monoclinic HfO2 (No. 14), complex of a scandium-for-hafnium substitution and a zirconium-for-hafnium substitution, charge 0, spin 1/2, about C1 symmetry, nucleus: O with 2 Hf at 2.02 to 2.11 Å and 1 Sc at 2.06 Å, 2.77 Å from the atom with the most spin
functional: PBEsol on HSE06 geometries
a_iso(¹⁷O): -5.35 MHz
¹⁷O dipolar hyperfine coupling T (A∥ = a_iso + 2T): -10.3 MHz
¹⁷O quadrupolar coupling constant CQ: 0.97 MHz
atomic spin population (Voronoi partitioning): 0.066 electrons